DFT results

Formula, Symmetry, System, Method, Remark, Electron work function [eV]
PtAl2, -, "(311) film, about 7 Å thick, with In for the outermost Al", DFT-HSE06, -, 4.34
Nb4W5Mo, P4/mmm, "(101) slab, 12.5 Å thick", r2SCAN+SOC, -, 3.65
CaMg5Sn6, -, "(010) film, about 14 Å thick ({110} on the underlying tetragonal axes), with Zn for the outermost Mg", WC, -, 4.21
Ni7As2Te, I4/mmm, "(100) slab, 7.6 Å thick", DFT (LDA), -, 4.79
TaWMo, I4mm, "(100) slab, 12.7 Å thick", r2SCAN+SOC, -, 4.16
Mg4YAg, Pmma, "(001) slab, 15.3 Å thick", DFT-r2SCAN, -, 3.36
MnCo2Ga8, Cmmm, "(110) slab, 12.8 Å thick", DFT-r2SCAN, doubtful, 4.47
MoPt3Pd3, -, "thin film exposing the (0001) face, about 9 Å thick, orientation given in the ordered crystal's axes, with gold in place of the outermost palladium", DFT-PBEsol, -, 5.34
Ca3IrAl3Si2, -, "thin film exposing the (10-10) face, about 12 Å thick, orientation given in the ordered crystal's axes, with barium in place of the outermost calcium", BLYP, -, 1.07
CrRu3, P63/mmc, "(0001) surface, 8.4 Å film", DFT-PBEsol, -, 4.89
Ir3Pt, P4/mmm, "(110) slab, 3.8 Å thick", r2SCAN+SOC, -, 5.75
Y3Zn2Ga, -, "thin film exposing the (110) face, ~8 Å thick", HSEsol, -, 3.75